DFT results

* Σ3 [1-10]((77-5)/(-1 -1 11)) asymmetric tilt GB of fcc Rh: RPBE (remark: not checked against measurements) W_sep 3.05 J/m2
* GaN(0001):H, reaction GaH(g) + H* → GaH2* (insertion in a surface bond) at a surface Ga atom, H on three top atoms in four, 1.05 nm² cell: r²SCAN+rVV10 (remark: not checked against measurements) activation energy with respect to the adsorbed reactant 1.61 eV, ΔE_TS with reactants at infinite separation as reference -0.99 eV, ΔE‡_rev 1.53 eV